DFT results

At the r2SCAN ΔSCF on HSE06 geometries level, an O atom (bonded to 3 Hf at 1.95 to 2.23 Å; 0.1 Å into the amorphous SiO2 from the SiO2/HfO2 interface nearest the channel's lower face) in a stack of Si(001)/SiO₂/HfO₂ stack (remark: atoms' shifts narrowly missed their lab check; one small model of the interface) shows an O 1s binding energy shift with respect to the average peak position within the amorphous SiO₂ on the upper surface of the channel of -1.13 eV. According to HSE06 ΔSCF on r2SCAN geometries, S on O's site in monoclinic HfO2 (P21/c) (charge 0, on the O site with 3 Hf at 2.04 to 2.14 Å, atom: O with 3 Hf at 2.03 to 2.25 Å, 2.8 Å from the defect) (remark: such values missed their lab check) has an O 1s core-level shift relative to the same site in the perfect crystal of -0.30 eV and an O 1s core-level binding energy shift relative to the average over O sites in the perfect crystal of -0.56 eV. At the LAK ΔSCF on r2SCAN geometries level, an O atom (neighbours Ga at 1.81 Å (which has 4 O), Zn at 2.04 Å (4 O), Zn at 2.14 Å (4 O), In at 2.15 Å (6 O); 2.49 Å from the defect) at interstitial H (charge -1; as H on metal; nearest metals Zn at 1.7 Å, Zn at 1.7 Å, Ga at 2.5 Å, Zn at 3.0 Å and Ga at 3.2 Å) in amorphous oxide with a metal composition of In:Ga:Zn = 1:1:2 (remark: not checked against measurements; a learned potential made the glass; usually not the lowest form at this charge; without the cell's charged background, about 0.2 eV higher per unit of positive charge) shows a XPS chemical shift ΔEb of the O 1s level relative to its mean in the defect-free film of -0.18 eV. According to r2SCAN ΔSCF, an O atom (bonded to 2 Hf at 2.06 to 2.18 Å and 1 W at 2.09 Å; 2.0 Å from the defect's centre; 2.1 Å into the orthorhombic Hf0.5Zr0.5O2 from the electrode's outer plane that the polarization points away from) at an O vacancy (3.9 Å into the orthorhombic Hf0.5Zr0.5O2 from the electrode's outer plane that the polarization points away from) in a stack of orthorhombic-phase Hf₀.₅Zr₀.₅O₂ layer contacted on both sides by W(001), with oxygen added at 6.0 atoms nm⁻² (remark: atoms' shifts narrowly missed their lab check; one small model of the interface; the stack has a lower, rebuilt form; includes a wider rearrangement of the stack) has a ΔEB(O 1s) relative to the same atom in the defect-free system of 0.40 eV. At the HSE06 ΔSCF on r2SCAN geometries level, an O atom (of a hydroxyl; neighbours In at 2.10 Å (which has 6 O), Zn at 2.15 Å (5 O), In at 2.38 Å (5 O); H at 1.003 Å; 1.0 Å from the defect) at an O vacancy holding two H (charge +2; as one H on metal and a hydroxyl; the missing O was bonded to 2 In and 2 Zn; nearest metals In at 2.2 Å, In at 2.6 Å, Zn at 2.7 Å, Zn at 3.0 Å and In at 3.8 Å) in amorphous oxide with a metal composition of In:Ga:Zn = 2:1:2 (remark: a learned potential made the glass; the structure isn't a minimum in HSE06; without the cell's charged background, about 0.2 eV higher per unit of positive charge) shows a XPS chemical shift ΔEb of the O 1s level relative to its mean in the defect-free film of 1.05 eV. According to HSE06 ΔSCF, an O atom (bonded to 1 H at 0.97 Å and 2 Ga at 1.95 Å; bonded to the added H; 4.1 Å into the amorphous InGaZnO4 from the interface) at N on O's site with added H (charge +4; spin moment 2 μB; 2.6 Å into the amorphous InGaZnO4 from the interface) in a stack of amorphous SiO2 on amorphous InGaZnO4 (model 2) (remark: atoms' shifts narrowly missed their lab check; one small model of the interface; the mean of any spin-split line; includes a wider rearrangement of the stack) has an O 1s chemical shift from the average binding energy in the bulk-like region of the amorphous InGaZnO₄ in the absence of the defect of 3.49 eV. At the LAK ΔSCF on r2SCAN geometries level, a hydroxyl's O at interstitial H (charge +1) in amorphous oxide with a metal composition of In:Ga:Zn = 2:1:1 (remark: a learned potential made the glass; without the cell's charged background, about 0.2 eV higher per unit of positive charge; some sites aren't minima in HSE06; some sites include a lasting rearrangement of the glass) shows a mean O 1s core-level binding-energy shift over 27 sites (relative to the O mean in the defect-free film) of 1.76 eV, an O 1s BE shift vs. the defect-free film's O mean (lowest of 27 sites) of 1.10 eV, an O 1s BE shift vs. the defect-free film's O mean (highest of 27 sites) of 2.44 eV, a mean core-level binding-energy shift ΔEB of O 1s (6 sites bonded to 2 In and 1 Zn, zero at the O average of the defect-free film) of 1.67 eV, a mean shift in O 1s core-electron binding energy (ΔCEBE) across the 7 sites whose first coordination shell is 3 In, measured from the O average in the defect-free film of 1.99 eV and a site-averaged O 1s CLS in 1 In + 1 Ga + 1 Zn coordination (4 sites, site BE minus mean O BE in the defect-free film) of 1.60 eV. At the r2SCAN ΔSCF level, an O atom (neighbours Zn at 1.93 Å (which has 4 O), Zn at 1.94 Å (4 O), Zn at 1.94 Å (4 O), In at 2.16 Å (6 O)) in amorphous In-Ga-Zn oxide (In:Ga:Zn = 1:1:4) (defect-free, quenched sample 2) (remark: not checked against measurements; a learned potential made the glass) shows a XPS chemical shift ΔEb of the O 1s level relative to its mean in the defect-free film of -0.05 eV. At the r2SCAN ΔSCF level, an O atom (neighbours Ga at 1.83 Å (which has 4 O), Zn at 2.02 Å (4 O), In at 2.22 Å (5 O), In at 2.41 Å (6 O); 3.08 Å from the defect) at an O vacancy (charge +2; the missing O was bonded to 2 In, 1 Ga and 1 Zn; nearest metals Zn at 2.1 Å, In at 2.5 Å, In at 2.5 Å, Ga at 2.7 Å and In at 3.5 Å) in amorphous oxide with a metal composition of In:Ga:Zn = 3:1:1 (remark: not checked against measurements; a learned potential made the glass; includes a lasting rearrangement of the glass; without the cell's charged background, about 0.2 eV higher per unit of positive charge) shows a XPS chemical shift ΔEb of the O 1s level relative to its mean in the defect-free film of 0.38 eV. At the PBEsol ΔSCF on r2SCAN+rVV10 geometries level, an O atom (in a molecule with no bond to the surface; bonded to H and C; accepting an H bond from O, donating an H bond to O) of intact adsorbed EtOH on a-SiO₂ with OH coverage of 4.1 nm⁻² (coverage 0.69 per nm²) (remark: not checked against measurements; one small patch, and a learned potential made the glass; the surface is metastable, as it has a lower form) shows a core-level O 1s binding-energy shift (relative to O bonded to H and C in gaseous EtOH) of -0.25 eV. According to LAK ΔSCF on r2SCAN geometries, an O atom (neighbours Ga at 1.84 Å (which has 4 O), In at 2.11 Å (5 O), In at 2.12 Å (4 O); 2.98 Å from the defect) at an O vacancy (charge +2; the missing O was bonded to 2 In and 2 Zn; nearest metals Zn at 2.3 Å, In at 2.5 Å, Zn at 3.1 Å, Ga at 3.3 Å and In at 3.3 Å) in reduced-density amorphous InGaZnO₄ (ρ = 5.24 g cm⁻³) (remark: not checked against measurements; a learned potential made the glass; without the cell's charged background, about 0.2 eV higher per unit of positive charge) has a XPS chemical shift ΔEb of the O 1s level relative to its mean in the defect-free film of 0.78 eV. At the PBEsol ΔSCF on HSE06 geometries level, an O atom (bonded to 2 Zr at 2.03 to 2.09 Å and 1 Hf at 2.23 Å; 2.2 Å from the defect's centre; 2.8 Å into the orthorhombic Hf0.5Zr0.5O2 from the interface) at an O vacancy (charge +2; 1.8 Å into the orthorhombic Hf0.5Zr0.5O2 from the interface) in a stack of orthorhombic Hf0.5Zr0.5O2(100) on amorphous SiO2 (remark: atoms' shifts narrowly missed their lab check; one small model of the interface; the alloy is an ordered stand-in) shows a core-level O 1s binding-energy shift (relative to the mean line inside the orthorhombic Hf0.5Zr0.5O2 without the defect) of 0.26 eV, an initial-state part of the O 1s shift (relative to the mean line inside the orthorhombic Hf0.5Zr0.5O2 without the defect) of 0.31 eV and a final-state contribution to the O 1s core-level shift relative to the average line inside defect-free orthorhombic Hf₀.₅Zr₀.₅O₂ of -0.05 eV.